Simulation summary

When P_{Ta} in Ta2Mn2O7 [C2/m] (on 1 of 6 sublattice sites) is calculated with DFT-HSE06 (remark: not the ground state), the substitution energy is 1.7 eV. We ran DFT-HSE06 on AlLa2Mg [P4/mmm] and found that its density of states within about 0.2 eV of the Fermi level is 0.713 states/eV per atom and its mean Fermi velocity is 2.999 10⁵ m/s. When HfCo2Si2 [I4/mmm] is calculated with HSE03, the density of states within about 0.4 eV of the Fermi level is 0.315 states/eV per atom. We ran DFT-PBEsol on Ru_{Pt} (11-fold site) in Pt2Si (diplatinum silicide) [P31m] (on 1 of 18 sublattice sites) and found that its substitution energy is 0.8 eV.